First-principles data

r²SCAN+rVV10 gives rhombohedral Ca3GeBr8 (space group R-3m) a monolayer thickness excluding van der Waals radii of 3.17 Å, a strain ε of the layer when freed from the bulk of -0.3 %, an interlayer distance in the bulk crystal of 6.25 Å and a shortest interatomic distance between layers of 3.92 Å. r²SCAN+rVV10 predicts that monoclinic FePd2Te6 (space group C2/m) has a monolayer thickness excluding van der Waals radii of 2.91 Å, an interlayer distance in the bulk crystal of 5.32 Å and a shortest interatomic distance between layers of 3.40 Å. r²SCAN+rVV10 gives rhombohedral ZnSn4Sb5 (space group R3m) a monolayer thickness excluding van der Waals radii of 17.25 Å, a strain ε of the layer when freed from the bulk of 0.0 %, an interlayer distance in the bulk crystal of 20.85 Å and a shortest interatomic distance between layers of 3.36 Å. r²SCAN+rVV10 predicts that rhombohedral As2Se3 (space group R-3m) has a monolayer thickness excluding van der Waals radii of 6.43 Å, a strain ε of the layer when freed from the bulk of -0.3 %, an interlayer distance in the bulk crystal of 9.37 Å and a shortest interatomic distance between layers of 3.67 Å. r²SCAN+rVV10 gives GaGeSbSe (space group P3m1) a monolayer thickness excluding van der Waals radii of 4.75 Å, a strain ε of the layer when freed from the bulk of -0.5 %, an interlayer distance in the bulk crystal of 8.05 Å and a shortest interatomic distance between layers of 4.03 Å. r²SCAN+rVV10 gives hexagonal LaHCl2 (space group P6_3/mmc) a monolayer thickness excluding van der Waals radii of 3.56 Å, a strain ε of the layer when freed from the bulk of 0.0 %, an interlayer distance in the bulk crystal of 6.42 Å and a shortest interatomic distance between layers of 3.69 Å. r²SCAN+rVV10 gives trigonal Tl2S (space group P31m) a monolayer thickness excluding van der Waals radii of 3.47 Å, a strain ε of the layer when freed from the bulk of -1.8 %, an interlayer distance in the bulk crystal of 6.08 Å and a shortest interatomic distance between layers of 3.62 Å. r²SCAN+rVV10 predicts that triclinic C14H14CoN2O8 (space group P-1) has a monolayer thickness excluding van der Waals radii of 5.05 Å, an interlayer distance in the bulk crystal of 5.03 Å and a shortest interatomic distance between layers of 1.72 Å. r²SCAN+U+rVV10 gives monoclinic TiGe2F8 (space group C2/m) a monolayer thickness excluding van der Waals radii of 2.69 Å, an interlayer distance in the bulk crystal of 4.86 Å and a shortest interatomic distance between layers of 2.96 Å. r²SCAN+rVV10 predicts that orthorhombic ScSnSe3 (space group Cmc2_1) has a monolayer thickness excluding van der Waals radii of 6.62 Å, an interlayer distance in the bulk crystal of 9.62 Å and a shortest interatomic distance between layers of 3.80 Å. r²SCAN+rVV10 predicts that monoclinic C4H18Ca2Cl4O8 (space group P2_1/c) has a monolayer thickness excluding van der Waals radii of 5.80 Å, an interlayer distance in the bulk crystal of 6.09 Å and a shortest interatomic distance between layers of 2.02 Å. r²SCAN+rVV10 gives monoclinic CuHP2O6 (space group C2/c) a monolayer thickness excluding van der Waals radii of 4.05 Å, an interlayer distance in the bulk crystal of 4.96 Å and a shortest interatomic distance between layers of 2.74 Å. r²SCAN+rVV10 predicts that rhombohedral Ba2PdGa (space group R3m) has a monolayer thickness excluding van der Waals radii of 4.08 Å, a strain ε of the layer when freed from the bulk of 1.4 %, an interlayer distance in the bulk crystal of 8.64 Å and a shortest interatomic distance between layers of 5.08 Å. r²SCAN+rVV10 predicts that hexagonal VSe2 (space group P-6m2) has a monolayer thickness excluding van der Waals radii of 3.17 Å, a strain ε of the layer when freed from the bulk of -0.2 %, an interlayer distance in the bulk crystal of 6.39 Å and a shortest interatomic distance between layers of 3.75 Å. r²SCAN+rVV10 gives trigonal SnSeS (space group P3m1) a monolayer thickness excluding van der Waals radii of 3.04 Å, a strain ε of the layer when freed from the bulk of -0.2 %, an interlayer distance in the bulk crystal of 6.10 Å and a shortest interatomic distance between layers of 3.74 Å. r²SCAN+rVV10 predicts that trigonal GaAlSeS (space group P3m1) has a monolayer thickness excluding van der Waals radii of 4.67 Å, a strain ε of the layer when freed from the bulk of -0.2 %, an interlayer distance in the bulk crystal of 7.95 Å and a shortest interatomic distance between layers of 3.91 Å.